Computed values

r2SCAN meta-GGA gives Ga on As's site near the interface of Al2O3 on cation-terminated In0.5Ga0.5As(001) (0.7 Å into the In0.5Ga0.5As from interface 2, the lower cation-terminated (001) face of In0.5Ga0.5As against Al2O3, at a site bonded to 2 Ga + 2 In) (remark: one site in one model; one charge is only metastable; includes a wider rearrangement of the stack; the defect moves or rebonds away from this site; not converged with the cell's size; the same calculation in HSE06 missed its lab check) a thermodynamic charge-state transition energy (+2/+1) from the valence band top of In0.5Ga0.5As of 0.36 eV and a thermodynamic charge-state transition energy (+2/0) from the valence band top of In0.5Ga0.5As of 0.24 eV.